Calculated properties

compound & symmetry & functional & remark & magnetic moment [μB per atom] \\
\hline
Mn$_{7}$Cu$_{2}$Ga$_{3}$ & Immm, orthorhombic & DFT-r2SCAN & - & 1.58 \\
SrMnGeO$_{5}$ & P4$_{3}$, tetragonal & r2SCAN+U & the magnetic order is undecided & 0.38 \\
FeNi$_{2}$Bi & Pmna, orthorhombic & r2SCAN+rVV10 & - & 1.05 \\
YBi$_{2}$SbTe$_{6}$ & Pm, monoclinic & r2SCAN+rVV10 & - & 0.00 \\
Ga2ZrO5 & P4/mmm & DFT-r2SCAN & - & 0.00 \\
La$_{2}$Cu$_{2}$O$_{5}$ & Pmmn, orthorhombic & r2SCAN+U & - & 0.00 \\
Y$_{2}$MoN$_{3}$ & Pm, monoclinic & DFT-r2SCAN & - & 0.00 \\
Nb$_{4}$VN$_{6}$ & P$\bar{3}$1m, trigonal & DFT-r2SCAN & the magnetic order is undecided & 0.09 \\
LaAgSb2O5 & P21 & r2SCAN+rVV10 & - & 0.00 \\
Cr$_{3}$Mo$_{2}$O$_{12}$ & Cm, monoclinic & r2SCAN+U & - & 0.35 \\
AlGeTaO₆ & P4₂nm, #102 & r2SCAN+U & - & 0.00 \\
Mn$_{3}$Co$_{4}$Ge$_{6}$ & Cmm2, orthorhombic & DFT-r2SCAN & - & 0.80 \\
La$_{2}$NiTcO$_{6}$ & P2$_{1}$/c, monoclinic & DFT-r2SCAN & - & 0.00 \\
Cu3O2 & Cmmm & r2SCAN+U & - & 0.00 \\
LiNdCu2O4 & P4/mmm & DFT-r2SCAN & 4f moments left out & 0.00 \\
La$_{2}$Cr$_{2}$B$_{3}$ & P$\bar{3}$m1, trigonal & DFT-r2SCAN & - & 0.00 \\
ZrSnS$_{4}$ & P2/m, monoclinic & r2SCAN+rVV10 & - & 0.00 \\
CrMn$_{2}$Pd & P4/mmm, tetragonal & DFT-r2SCAN & - & 1.02 \\
Lu$_{3}$O$_{4}$ & P2$_{1}$/c, monoclinic & DFT-r2SCAN & - & 0.00 \\
AlB2-type TiB$_{2}$ & P6/mmm, hexagonal & DFT-r2SCAN & - & 0.00 \\
MgInAsTe & Pmn2$_{1}$, orthorhombic & r2SCAN+rVV10 & - & 0.00 \\
SrV$_{3}$In$_{5}$ & Ibca, orthorhombic & DFT-r2SCAN & - & 0.02 \\
Sc2RuCd & Fm-3m & r2SCAN+rVV10 & - & 0.00 \\
Zn3BN3 & R-3 & DFT-r2SCAN & - & 0.00 \\
TiSbO$_{2}$ & C2/c, monoclinic & r2SCAN+U & - & 0.00 \\
Fe2AlSn & P4/nmm & DFT-r2SCAN & the magnetic order is undecided & 1.20 \\
MnFeAl$_{2}$Rh$_{4}$O$_{12}$ & P$\bar{6}$m2, hexagonal & r2SCAN+U & - & 0.00 \\
PdGaS$_{3}$ & P4$_{2}$/m, tetragonal & r2SCAN+rVV10 & - & 0.00 \\
Cr$_{5}$Nb$_{2}$W$_{2}$O$_{18}$ & P4$_{2}$nm, tetragonal & r2SCAN+U & - & 0.15 \\
BaCa2O3 & P1 & DFT-r2SCAN & - & 0.00 \\
CaCoCrVSe$_{6}$ & P1, triclinic & DFT-r2SCAN & the magnetic order is undecided & 0.50 \\
Ti$_{8}$Ta$_{18}$Mn & Im$\bar{3}$m, cubic & DFT-r2SCAN & - & 0.00 \\